DFT results

The (20-1) surface of La2MgGeO6 [Cc] was studied in DFT (r2SCAN), where its γ_surf equals 1.33 J/m².